compound  space group  case  theory  remark  ⁹¹Zr dipolar hyperfine term T (A∥ = a$_{iso}$ + 2T) [MHz]
monoclinic ZrO2  P21/c  N on O's site next to N on O's site, charge -1, spin 1/2, on the O site with 4 Zr at a mean 2.21 Å and the O site with 4 Zr at a mean 2.21 Å, about Ci symmetry, nucleus: Zr with 6 O at 2.07 to 2.27 Å and 1 N at 2.27 Å, 2.27 Å from the atom with the most spin, mean of 2 alike  DD-PBE0 on HSE06 geometries  this charge is never the stable one; the isotropic part lacks core polarization  -3.24